Simulation summary

Crystal & Space group & System & Functional & Remark & Electron effective mass [m_e] \\
\hline
AlB₃N₄ & #44 & under 6 GPa pressure & GFN1-xTB (tight binding) & doubtful: the gap is so narrow that the bands may be inverted & 0.56 \\